Simulation summary

compound; space group; observed; method; result
K2PtCl6-type K₂SiH₆; -; -; r2SCAN+rVV10; "ρ 1.64 g/cm3; ΔE vs. competing phases -90 meV/atom; cohesive energy of the solid 2.57 eV/atom"
InCsSe₂; #122; -; r2SCAN+rVV10; "ρ 4.80 g/cm3; ΔE vs. competing phases 62 meV/atom; cohesive energy of the solid 3.30 eV/atom"
Rb2SnAs2; Ibam; -; r2SCAN+rVV10; "ρ 4.06 g/cm3; ΔE vs. competing phases -7 meV/atom; cohesive energy of the solid 2.80 eV/atom"
ZnCsSb; #194; -; r2SCAN+rVV10; "ρ 4.97 g/cm3; ΔE vs. competing phases -80 meV/atom; cohesive energy of the solid 2.26 eV/atom"
ordered Hf₀.₅Ti₀.₅O₂; #13; Hf0.5Ti0.5O2 (Pbcn): density 7.21 g/cm³; DFT-r2SCAN; "ρ 7.26 g/cm3; ΔE vs. competing phases 19 meV/atom; cohesive energy of the solid 7.28 eV/atom"
W₂LaCsO₈; #164; -; DFT-r2SCAN; "ρ 4.62 g/cm3; ΔE vs. competing phases 58 meV/atom; cohesive energy of the solid 6.31 eV/atom"
AuNaTe; #62; -; r2SCAN+rVV10; "ρ 7.02 g/cm3; ΔE vs. competing phases 26 meV/atom; cohesive energy of the solid 3.04 eV/atom"
Tl₂AcSr; #225; -; DFT-r2SCAN; "ρ 8.73 g/cm3; ΔE vs. competing phases 8 meV/atom; cohesive energy of the solid 2.88 eV/atom; Fermi-level density of states 0.72 per eV per atom"
InTlCl₂; #38; -; r2SCAN+rVV10; "ρ 5.61 g/cm3; cohesive energy of the solid 3.01 eV/atom"
BiBaNaCl₆; #149; -; r2SCAN+rVV10; "ρ 3.45 g/cm3; cohesive energy of the solid 3.53 eV/atom"
Sc₂BN; #63; -; DFT-r2SCAN; "ρ 3.85 g/cm3; ΔE vs. competing phases 68 meV/atom; cohesive energy of the solid 6.12 eV/atom; Fermi-level density of states 0.31 per eV per atom"
SrSb; #194; -; DFT-r2SCAN; "ρ 4.65 g/cm3; ΔE vs. competing phases 20 meV/atom; cohesive energy of the solid 3.32 eV/atom; Fermi-level density of states 0.25 per eV per atom"
Ni₂YKP₂; #194; -; DFT-r2SCAN; "ρ 4.41 g/cm3; cohesive energy of the solid 4.39 eV/atom; Fermi-level density of states 0.512 per eV per atom"
Ba₂KNH₂; #164; -; r2SCAN+D3; "ρ 3.95 g/cm3; ΔE vs. competing phases 24 meV/atom"
U4NiGa12; Im-3m; -; DFT-r2SCAN; "ρ 9.78 g/cm3; ΔE vs. competing phases -26 meV/atom; cohesive energy of the solid 4.00 eV/atom; Fermi-level density of states 0.37 per eV per atom"
LuNaCs₂Cl₆ double perovskite; -; -; DFT-r2SCAN; "ρ 3.71 g/cm3; cohesive energy of the solid 3.91 eV/atom"
β-GaS; -; density 3.86 g/cm³ (hexagonal (lamellar)); r2SCAN+rVV10; "ρ 3.91 g/cm3; ΔE vs. competing phases -92 meV/atom; cohesive energy of the solid 3.83 eV/atom"
TiHf₃Ba₄O₁₂; #229; -; DFT-r2SCAN; "ρ 7.79 g/cm3; ΔE vs. competing phases 10 meV/atom; cohesive energy of the solid 6.88 eV/atom"
SnNaCl₃; #148; -; DFT-r2SCAN; "ρ 2.80 g/cm3; ΔE vs. competing phases 49 meV/atom; cohesive energy of the solid 3.11 eV/atom"
Sn₂K₂O₃; #155; Sn2K2O3 (rhombohedral, R-3m): density 3.98 g/cm³; DFT-PBEsol; ρ 4.10 g/cm3
Cu₃Pd₂Sr; #191; -; DFT-PBEsol; "ρ 8.31 g/cm3; Fermi-level density of states 0.32 per eV per atom"
Au₂Hf; #139; -; DFT-r2SCAN; "ρ 17.27 g/cm3; cohesive energy of the solid 5.00 eV/atom; Fermi-level density of states 0.365 per eV per atom"
HfTiRu2; Fm-3m; -; DFT-r2SCAN; "ρ 11.35 g/cm3; ΔE vs. competing phases 35 meV/atom; cohesive energy of the solid 6.73 eV/atom; Fermi-level density of states 0.16 per eV per atom"
Li7Sn2; Cmmm; density 2.96 g/cm³ (orthorhombic, from lattice constants); DFT-r2SCAN; "ρ 2.98 g/cm3; ΔE vs. competing phases 2 meV/atom; cohesive energy of the solid 2.36 eV/atom; Fermi-level density of states 0.14 per eV per atom"